According to a mean-field microkinetic model on optB88-vdW//rev-vdW-DF2 (worse than guessing on published processes), thermal ALD of Rh on Rh(211) from Rh(MeCp)(chd), then N$_{2}$H$_{4}$ (doses: 10 Pa for 2 s then 100 Pa for 10 s, with 5 s purges, chd: 1,3-cyclohexadiene) (remark: this model missed its lab check; every site acts as a step edge in the model; the precursor already loosens a ligand as it lands; the model has no sink for the precursor's carbon, so any that stays limits growth; unlimited, CVD-like growth from an endless supply of gas, with solid C favoured; not yet steady) has a net Rh growth per cycle at 200 °C of 1.1 atoms/nm².